Computed values

Ga3Pt4SnY2 [P-4m2, #115] | DFT (r2SCAN) | shortest Pt–Ga bond length: 2.43 Å | shortest Pt–Sn bond length: 2.66 Å | shortest Y–Pt bond length: 3.14 Å
BrGdNi [P-3m1, #164] | r²SCAN+rVV10 | dNN(Ni–Ni): 2.28 Å | shortest Gd–Ni bond length: 2.91 Å | shortest Gd–Br bond length: 2.97 Å
BaGeN2 [I-42d, #122] | DFT (r2SCAN) | shortest Ge–N bond length: 1.88 Å | shortest Ba–N bond length: 2.77 Å
C11H19N3O3 [P1] | r²SCAN+rVV10 | shortest H–N bond length: 1.02 Å | shortest C–H bond length: 1.08 Å | shortest C–O bond length: 1.21 Å | shortest C–N bond length: 1.33 Å